{"compound": "MgRuO4", "space_group": "#14", "method": "SevenNet-l3i5 (machine-learned potential)", "lowest zone-center optical phonon frequency (negative if imaginary) [1/cm]": -83.42}